Crystal, Space group, Functional, Volume [Å³ per atom]
BSi2As, I-42d, vdW-DF3-opt2, 16.4